DFT results

Ag2RuNbO6 (space group C2) was studied in r²SCAN, where its ρ_calc equals 6.20 g/cm³, its signed distance to the hull of all other phases (positive above) equals 65 meV atom⁻¹ and its E_coh per atom equals 4.93 eV/atom.